compound & system & theory & remark & quadrupole coupling C_Q of ¹⁷O [MHz] \\
\hline
amorphous InGaZnO4 with a low mass density of 5.53 g cm⁻³ & O atom (bonded to 1 In, 1 Ga and 1 Zn; 2.65 Å from the defect) at an O vacancy (charge 0; the missing O was bonded to 1 In and 2 Ga; nearest metals Ga at 1.5 Å, In at 1.7 Å, Ga at 2.5 Å, Zn at 3.3 Å and In at 3.4 Å) & HSE06 on r²SCAN geometries & such values missed their lab check; a learned potential made the glass & 5.06 \\